Simulation summary

formula, symmetry, method, shear modulus [GPa], Young's modulus [GPa]
Mn5C2, C2/c, r2SCAN+rVV10, 83, 210